Calculated properties

HSE06 ΔSCF on r²SCAN+rVV10 geometries run on pristine GaAs(110), surface As atom (bonded to 3 Ga, and to Mg of the adsorbate; 0.2 Å below the adsorbate-free surface's top heavy atom) beside intact adsorbed MgCp2, surface concentration Γ = 0.74 nm⁻² (remark: its lab check passed, but had no case like this; partly dissociated, with a bond stretched by over 18%) finished: As 3d5/2 CLS relative to the substrate component = -0.17 eV